Simulation summary

Calculations on Ga2S2Te (I41md, #109) with PET-MAD-S 1.6 (machine-learned potential) yield an E_f of -0.7 eV atom⁻¹.

Calculations on S2TeY2 (P-3m1, #164) with r²SCAN-L yield an E_f of -2.1 eV atom⁻¹.

Calculations on AlCo6Hf3In2 (Immm, #71) with DFT (PBEsol) yield a volume per atom of 14 Å³/atom.

With DFT-LDA, we obtain for Ag3Mg2Ni (R-3m, #166) (on the lattice of Mg2NiCu3) a density of electronic states g(E) within roughly 0.2 eV on either side of the Fermi level of 0.345 states/eV per atom.